First-principles data

Q: What does r²SCAN+rVV10 with HSE06 band edges give for TaRu(110)/LaCuO2(01-12) (remark: this method failed a lab check: a barrier's change between two metals on one substrate)?
A: The electron barrier is 1.35 eV and the hole barrier is 2.47 eV.

Q: What does r²SCAN+rVV10 with HSE06 band edges give for TiN(100)/AlInP2(100) [zincblende (110)] (remark: this method failed a lab check: a barrier's change between two metals on one substrate)?
A: The electron barrier is 0.827 eV and the hole barrier is 1.36 eV.

Task: estimate the r²SCAN+rVV10 with HSE06 band edges result for Pm-3m Ti3AlN(110) on Fd-3m Ca2Nb2O7(110) (remark: this method failed a lab check: a barrier's change between two metals on one substrate).
Answer: electron barrier 0.463 eV and hole barrier 2.46 eV

Task: estimate the r²SCAN+rVV10 with HSE06 band edges result for Tc(0001)/Al2Ge2O7(110), lattice match 2 (remark: this method failed a lab check: a barrier's change between two metals on one substrate).
Answer: electron barrier 1.30 eV and hole barrier 4.36 eV

Task: estimate the r²SCAN+rVV10 with HSE06 band edges result for Fm-3m Al(111) on P3121 GeO2(10-11) (remark: this method failed a lab check: a barrier's change between two metals on one substrate).
Answer: electron barrier 0.343 eV and hole barrier 5.09 eV

Q: What does r²SCAN+rVV10 with HSE06 band edges give for VP(10-10)/LiO(10-12) (remark: this method failed a lab check: a barrier's change between two metals on one substrate)?
A: The electron barrier is 0.926 eV and the hole barrier is 3.44 eV.

Task: estimate the r²SCAN+rVV10 with HSE06 band edges result for a film of Os(0001) on ZnO(10−10) (wurtzite structure).
Answer: electron barrier 0.298 eV

Task: estimate the r²SCAN+rVV10 with HSE06 band edges result for a film of NiAl(110) on NaCl(001) (rock salt structure).
Answer: electron barrier 3.60 eV